DFT results

formula  space group  system  theory  remark  result  observed
NiCoPt2Ge2  P-4m2  on the lattice of Pt2NiPdGe2  DFT-r2SCAN  -  DOS within ~0.2 eV of EF 0.467 states/eV per atom  -
WHfSe4  P2/m  +0.75% biaxial strain in the (001) plane  rVV10  -  DOS within ~0.2 eV of EF 0.585 states/eV per atom; energy relative to the unstrained structure 1.042 meV atom⁻¹; avg. in-plane stress (+ = tension) 0.921 GPa  -
CrV2TiC4  R3m  +1.5% biaxial strain in the (0001) plane, other dimensions held  DFT-r2SCAN  -  DOS within ~0.2 eV of EF 0.550 states/eV per atom; energy relative to the unstrained structure 9.373 meV atom⁻¹; avg. in-plane stress (+ = tension) 10.59 GPa  -
Al4CuNiRh2  Amm2  at 20 GPa  DFT-PBEsol  -  DOS within ~0.2 eV of EF 0.349 states/eV per atom  -
Ni4BGe  P4/mmm  -  M11-L  -  DOS within ~0.2 eV of EF 0.491 states/eV per atom  -
LaSm5IrSe2  Amm2  on the lattice of LaLu5IrSe2  DFT-PBEsol  -  DOS within ~0.2 eV of EF 4.619 states/eV per atom; spin polarization ratio near the Fermi energy 85.71 %; maximum site-projected spin moment 5.854 μ_B  -
Al4TlRh5  P4/mmm  -  DFT-PBEsol  -  DOS within ~0.2 eV of EF 0.270 states/eV per atom  -
L12 Ni3Ge  -  -  DFT-r2SCAN  -  DOS within ~0.2 eV of EF 0.583 states/eV per atom; mean Fermi velocity ⟨vF⟩ 1.522 10⁵ m/s; isotropic shear modulus μ (Hill approximation) 98.35 GPa; E_VRH 256.1 GPa; elastic stiffness c11 311.9 GPa; elastic stiffness c12 166.9 GPa  C11 = 263 GPa (L12), C12 = 143 GPa (L12)
NiAgCu6  Pmm2  -1% biaxial strain in the (010) plane  DFT-r2SCAN  -  DOS within ~0.2 eV of EF 0.387 states/eV per atom; energy relative to the unstrained structure 2.444 meV atom⁻¹; avg. in-plane stress (+ = tension) -3.263 GPa  -
AlRhIrMg  F-43m  +3% biaxial strain in the (001) plane, other dimensions held  optB88-vdW  -  DOS within ~0.2 eV of EF 0.298 states/eV per atom; mean Fermi velocity ⟨vF⟩ 8.528 10⁵ m/s; energy relative to the unstrained structure 28.93 meV atom⁻¹; avg. in-plane stress (+ = tension) 10.13 GPa  -
Ta2MoS2Se4  P3m1  -  DFT (LDA)  -  DOS within ~0.2 eV of EF 0.548 states/eV per atom  -
Ni2MnGa  I4/mmm  at 15 GPa  N12  -  DOS within ~0.2 eV of EF 0.679 states/eV per atom; mean Fermi velocity ⟨vF⟩ 2.920 10⁵ m/s; spin polarization ratio near the Fermi energy -33.78 %; maximum site-projected spin moment 2.984 μ_B; E_MAE (easy axis > 0) -0.163 meV atom⁻¹; magnetocrystalline anisotropy energy density (positive for an easy axis) -2.417 MJ/m³  Ni2MnGa (tetragonal martensite) at ambient pressure: ordered moment = 2.83 μB (for Mn, extrapolated to 0 K by fit, polarised neutron scattering), magnetic anisotropy constant = 0.117 MJ/m³ (single crystal, below 276 K)
Al5RhZr  P4/mmm  -  WC  -  DOS within ~0.2 eV of EF 0.328 states/eV per atom  -
Co3MoW2  Pmm2  at 6 GPa  MS-B86bl  -  DOS within ~0.2 eV of EF 1.085 states/eV per atom  -
CoNiGe2Si2  R3m  +3% biaxial strain in the (0001) plane  rSCAN  -  DOS within ~0.2 eV of EF 0.216 states/eV per atom  -
Mg5PdIn2  I4/mmm  -  DFT (LDA)  doubtful  DOS within ~0.2 eV of EF 0.334 states/eV per atom  -